First-principles data

| crystal | symmetry | theory | remark | net magnetization [μB/atom] |
|---|---|---|---|---|
| Na4Ca2H | P-3m1 | r2SCAN+rVV10 | - | 0.00 |
| rhombohedral Sc4As3Te | R-3m, #166 | DFT (PBEsol) | - | 0.00 |
| monoclinic Ta10Sb5As2Te | Pm, #6 | r2SCAN+rVV10 | - | 0.00 |
| chalcopyrite ZnGeAs2 | I-42d, #122 | r2SCAN meta-GGA | - | 0.00 |
| hexagonal BeSe | P63/mmc, #194 | HSE06 hybrid DFT | - | 0.00 |
| Li4B3C5 | Pmm2 | r2SCAN meta-GGA | - | 0.00 |
| triclinic CsInSi7Te12 | P1, #1 | HSE06 hybrid DFT | - | 0.00 |
| RaMnO3 | P63/mmc | HSE06 hybrid DFT | - | 0.00 |
| InSb2Se4Cl | C2/m | r2SCAN+rVV10 | - | 0.00 |
| O3-NaRhO2 | - | r2SCAN meta-GGA | - | 0.00 |
| delafossite CuGaO2 | R-3m | r2SCAN+U | - | 0.00 |
| cubic Ru4GaGe3 | Im-3m, #229 | r2SCAN+rVV10 | - | 0.00 |
| trigonal InSiAsO6 | P312, #149 | HSE06 hybrid DFT | - | 0.00 |
| tetragonal CoIr4 | I4/m, #87 | r2SCAN meta-GGA | the magnetic order is undecided | 0.00 |
| hexagonal Ti3B4C | P63/mmc, #194 | r2SCAN meta-GGA | - | 0.00 |
| tetragonal SmNi2P2 | I4/mmm, #139 | r2SCAN meta-GGA | 4f moments left out | 0.00 |
| rhombohedral FeCo4Ni3 | R-3m, #166 | r2SCAN meta-GGA | - | 1.53 |
| Sr4NiIn | P-1 | r2SCAN meta-GGA | - | 0.00 |
| orthorhombic RbSnCl3 | Pnma, #62 | r2SCAN+rVV10 | - | 0.00 |
| trigonal ordered Na0.5Li1.5CuSn | P3m1, #156 | r2SCAN meta-GGA | - | 0.00 |
| monoclinic La2ThGeNb2O12 | C2/c, #15 | r2SCAN meta-GGA | - | 0.00 |
| orthorhombic La2SnO5 | Pnma, #62 | r2SCAN meta-GGA | - | 0.00 |
| rhombohedral TlInSeS | R3m, #160 | r2SCAN meta-GGA | - | 0.00 |
| TiOBr2 | Imm2 | HSE06+D3 | - | 0.00 |
| tetragonal CaAuSi3 | I4mm, #107 | r2SCAN meta-GGA | - | 0.00 |
| orthorhombic NiPd3O4 | Pmna, #53 | r2SCAN+U | - | 0.00 |
| tetragonal BaGeP2 | I-42d, #122 | HSE06+D3 | - | 0.00 |
| trigonal GaSi2Se | P-3m1, #164 | r2SCAN+rVV10 | - | 0.00 |
| LuZn3Hf3F21 | C2/c | PBE0 | - | 0.00 |
| orthorhombic Ba2LaGaTe3Se2 | Ima2, #46 | r2SCAN meta-GGA | - | 0.00 |
| monoclinic Mo2Ge3Te | Cm, #8 | HSE06 hybrid DFT | - | 0.00 |
| monoclinic NaTi2BrCl8 | P21, #4 | r2SCAN+U+rVV10 | - | 0.00 |